Calculated properties

1. amorphous Ga-Zn oxide (Ga:Zn = 1:5), O atom (bonded to 1 Ga and 3 Zn; 3.46 Å from the defect) at an O vacancy with one H 2.3 Å away (charge -1; as H on metal; the missing O was bonded to 2 Ga and 1 Zn; the metals nearest to the vacant site are Ga at 1.6 Å, Ga at 1.8 Å, Zn at 2.5 Å, Zn at 2.9 Å and Zn at 3.3 Å): LAK on r2SCAN geometries (remark: such values missed their lab check; a learned potential made the glass; metals trap two of the electrons, and in HSE06 such forms are almost never as stable as charge +1; the sign means little, as η is near 1) quadrupole coupling C_Q of ¹⁷O 2.37 MHz
2. amorphous In-Ga oxide (In:Ga = 3:1), O atom (bonded to 2 In and 1 Ga; 2.56 Å from the defect) at an O vacancy (charge +2; the missing O was bonded to 3 In and 1 Ga; nearest metals Ga at 2.0 Å, In at 2.3 Å, In at 2.7 Å, In at 2.8 Å and In at 3.1 Å): LAK on r2SCAN geometries (remark: such values missed their lab check; a learned potential made the glass) quadrupole coupling C_Q of ¹⁷O 5.58 MHz